First-principles data

With r2SCAN+U+rVV10, we obtain for Li2Ni6O7 (R-3m) an atomic volume of 8.8 Å^3/atom.
Calculations on triclinic Ag16BiAl7B8Se32 (P1) with r2SCANh yield an atomic volume of 22.0 Å^3/atom.